compound & symmetry & system & functional & remark & surface energy per unit area [J/m2] \\
\hline
Ti3PN(110) & No. 63 & t_film = 6.0 Å & HSE06 & doubtful: it includes the strain energy of another functional's geometry & 2.40 \\
MnCoGa(110) & No. 107 & t_film = 4.2 Å & HSEsol & doubtful: it includes the strain energy of another functional's geometry & 1.58 \\
orthorhombic PdSn(110) & - & t_film = 9.9 Å & r2SCAN & - & 1.17 \\
TiRu3Al2(10-10) & No. 164 & t_film = 11.1 Å & PBEsol & - & 2.85 \\
TaPt4(101) & No. 87 & t_film = 13.3 Å & PBEsol & - & 2.53 \\
MgSc2Hf & P4/mmm & (110) surface, 9.0 Å film & r2SCAN+SOC & doubtful: it includes the strain energy of another functional's geometry & 1.29 \\
NiAg2Cu4(100) & No. 107 & t_film = 5.5 Å & r2SCAN+rVV10 & doubtful: the cells may differ in a second way, such as a distortion that only some of them made, so their differences needn't come from the stated change & 1.85 \\
TiAl2(100) & No. 59 & t_film = 4.6 Å & PBEsol & - & 1.59 \\
Mg3Y3AuCu2(10-10) & No. 189 & t_film = 6.4 Å & r2SCAN & - & 1.26 \\
bromargyrite (silver(I) bromide) & - & (110) surface, t_film = 14.0 Å & PBEsol & - & 0.35 \\
SrO3 & Aea2 & (100) surface, 8.8 Å film & PBEsol & - & 0.50 \\
SrMg2SnSi(100) & No. 107 & t_film = 6.9 Å & HSE06 & doubtful: it includes the strain energy of another functional's geometry & 0.89 \\
ZrPdIn2(001) & No. 63 & t_film = 6.9 Å & r2SCAN+SOC & - & 1.51 \\
PtPd6Au2 & C2/m & (100) surface, 8.3 Å film & SevenNet-l3i5 (machine-learned potential) & - & 1.28 \\
Pd3AuSn2Sb6(0001) & No. 148 & t_film = 3.8 Å & r2SCAN+SOC & doubtful: it includes the strain energy of another functional's geometry & 0.43 \\
Mg3VRh4(110) & No. 123 & t_film = 8.6 Å & LDA & doubtful: it includes the strain energy of another functional's geometry & 2.10 \\